With r2SCAN on HSE06 geometries, we obtain for Fe on Ga's site next to interstitial N in wurtzite GaN (P63mc) (charge 0, spin 2, about Cs symmetry, nucleus: Ga with 4 N at 1.93 to 1.96 Å, 3.18 Å from the atom with the most spin, mean of 2 alike) (remark: the isotropic part lacks core polarization; in a test radical the isotropic part was over 25% off the all-electron value) a ⁶⁹Ga isotropic hyperfine coupling of 7.36 MHz and a b(⁶⁹Ga) (axial hf term, A∥ = a + 2b) of 1.00 MHz.